Simulation summary

With r2SCAN meta-GGA, we obtain for rhombohedral BiFeO3 (R3m) a net magnetic moment μ of 1.00 μB/atom. As measured, BiFeO3 (perovskite) has a saturation moment per atom of 0.01 μB (in a saturating field, 5 K, weak ferromagnetism of canted antiferromagnet, epitaxial film, SQUID magnetometry).